GaInSeS2(0001) slab (space group P-3m1) / band alignment in G0W0 (on r²SCAN's bands) (remark: about 1.8 eV more on a face of like energy) / G0W0 ionization potential of the most stable surface: 6.30 eV / electron affinity from one-shot GW: 4.10 eV
Cs3TeF(110) slab (space group Pm-3m) / band alignment in G0W0 (on r²SCAN's bands) / G0W0 ionization potential of the most stable surface: 3.44 eV / electron affinity from one-shot GW: -0.74 eV
Al4Bi2O9(010) slab (space group Pbam) / G₀W₀@r²SCAN, with the vacuum from r²SCAN / G0W0 ionization potential of the most stable surface: 7.11 eV / E_vac − E_CBM (G0W0, most stable face): 2.24 eV
strontium monoaluminate(100) slab (space group P21) / band alignment in G0W0 (on r²SCAN's bands) (remark: from the mean of two faces 1.4 eV apart; about 0.6 eV more on a face of like energy) / G0W0 ionization potential of the most stable surface: 8.48 eV / E_vac − E_CBM (G0W0, most stable face): 1.08 eV